Calculated properties

The (100) surface of AgCuTeO [P4/nmm] (3.8 Å film) was studied in SG4, where its work function Φ equals 4.8 eV.
Within HSE12, the (010) surface of MnCu2Zn6 [C2/m] (7.6 Å film) (remark: not the ground state) is found to have a work function Φ of 4.3 eV.
Within LDA, a (10-11) slab of Ga2Ir2Ta2Zr [R-3m] (7.4-Å-thick slab) is found to have a work function Φ of 4.5 eV.
A (0001) slab of TiCoO3 [R-3] (18.4-Å-thick slab) was studied in r2SCAN, where its work function Φ equals 4.6 eV.
Within vdW-DF-C09, a sheet of VMn3Te8 [R-3m] (1 layer) is found to have a work function Φ of 4.8 eV.
Within HSE06, the (110) surface of TiRuPtAl [P4mm] (6.6 Å film) is found to have a work function Φ of 4.8 eV.
Within optB86b-vdW, a (100) slab of Al2CuNiLa [P4/nmm] (10.6-Å-thick slab) is found to have a work function Φ of 3.9 eV.
Within LDA, the (110) surface of MgAgBi [F-43m] (16.4 Å film) is found to have a work function Φ of 4.4 eV.